DFT-r2SCAN predicts that Sr4Pt3Cu in Pmm2 has a plasma energy of 3.26 eV, a r.m.s. Fermi speed of 6.28 ×10⁵ m/s, an electrical resistivity times electron MFP of 30.5 ×10⁻¹⁶ Ω m², an ω_p,min of 2.51 eV, a largest principal value of ω_p of 3.89 eV and an electrical resistivity times electron mean free path (ρ·λ) for transport along the best axis of 23.3 ×10⁻¹⁶ Ω m². r2SCAN+rVV10 gives AuSrSbSe3 in P21/m a plasma energy of 1.43 eV, a r.m.s. Fermi speed of 5.60 ×10⁵ m/s, an electrical resistivity times electron MFP of 136 ×10⁻¹⁶ Ω m², an ω_p,min of 0.16 eV, a largest principal value of ω_p of 2.01 eV and an electrical resistivity times electron mean free path (ρ·λ) for transport along the best axis of 69.1 ×10⁻¹⁶ Ω m².